Simulation summary

CF2/(2×2)-O/Pt(111) with a quarter monolayer of fcc-site O, non-dissociative adsorption, θ = 0.94 nm⁻² by r²SCAN+rVV10 (remark: at best metastable, as a reacted form is lower in r2SCAN+rVV10; a bond of the surface opens) -> shortest C(adsorbate)-Pt(surface) bond length 2.07 Å, shortest C(adsorbate)-O(surface) bond length 1.31 Å, largest Δr(C–F) upon adsorption 0.059 Å